Q: What does r²SCAN+rVV10 give for I substituting for Br (I_Br) in rhombohedral Br1 Cl2 Rb1 (No. 166) (1 in 12)?
A: The substitution energy is -0.2 eV.

Task: estimate the DFT-LDA result for P substituting for Si in GeSiC3 (R-3m) (1 in 8) (remark: doubtful: it includes the strain energy of another functional's geometry).
Answer: substitution energy 1.2 eV

Task: estimate the DFT (PBEsol) result for Mo substituting for Nb (6-fold site) in CsSr2Nb3O10 (P4/mmm) (1 in 6).
Answer: substitution energy 2.4 eV

Q: What does DFT (PBEsol) give for Cu substituting for Ga (Cu_Ga) in zincblende GaN (1 in 16)?
A: The substitution energy is 4.2 eV.

Q: What does HSE06 hybrid DFT give for Ga substituting for Al (Ga_Al) (site 1 of 3) in tetragonal Ag1 Al5 (No. 123) (1 in 20)?
A: The substitution energy is 0.1 eV.

Q: What does HSE06 hybrid DFT give for Sb substituting for Ti in TiS (P63/mmc) (1 in 18)?
A: The substitution energy is 5.7 eV.

Q: What does DFT-LDA give for Ga substituting for Al (site 1 of 2) in Co2NiCuAl4 (Amm2) (1 in 16) (remark: doubtful: it includes the strain energy of another functional's geometry)?
A: The substitution energy is 0.6 eV.

Q: What does HSE06 hybrid DFT give for S substituting for O (S_O) in tetragonal O4 Si1 Zr1 (No. 141) (1 in 32)?
A: The substitution energy is 5.3 eV.

Q: What does r²SCAN+SOC give for Au substituting for Pd (Au_Pd) (site 3 of 4) in tetragonal Ge1 Pd9 Ti2 (No. 123) (1 in 36) (remark: doubtful: it includes the strain energy of another functional's geometry)?
A: The substitution energy is 0.3 eV.

Task: estimate the AM05 result for S substituting for O (S_O) (site 1 of 2) in rhombohedral Mg2 Nb1 O6 Sc1 (No. 146) (1 in 24) (remark: doubtful: it includes the strain energy of another functional's geometry).
Answer: substitution energy 4.3 eV

Task: estimate the DFT (PBEsol) result for Bi substituting for Tl (Bi_Tl) in monoclinic Te1 Tl1 (No. 15) (1 in 16) (remark: doubtful: the k-mesh, or the interpolation on it, may be too coarse).
Answer: substitution energy 0.5 eV

Q: What does DFT (PBEsol) give for Ba substituting for Sr (4-fold site) in Sr3Mg2 (P4/mbm) (1 in 18)?
A: The substitution energy is 0.0 eV.

Task: estimate the MACE-MPA-0 (machine-learned potential) result for B substituting for P (B_P) (3-fold site) in trigonal Ba3 Cu4 P4 (No. 164) (1 in 12).
Answer: substitution energy 3.3 eV

Q: What does vdW-DF3-opt2 give for Ga substituting for Sn (Ga_Sn) (next to 3 In, 4 Ni and 2 Rh) in orthorhombic In3 Ni5 Rh1 Sn3 (No. 25) (1 in 6) (remark: doubtful: it includes the strain energy of another functional's geometry)?
A: The substitution energy is -0.1 eV.

Task: estimate the r²SCAN+D3(BJ)-ATM result for N substituting for O in CdGeTeO6 (P312) (1 in 18).
Answer: substitution energy 4.5 eV

Task: estimate the HSE06 hybrid DFT result for Ga substituting for Cd (Ga_Cd) in tetragonal Cd1 Hg3 Se4 (No. 121) (1 in 4) (remark: doubtful: it includes the strain energy of another functional's geometry).
Answer: substitution energy 0.5 eV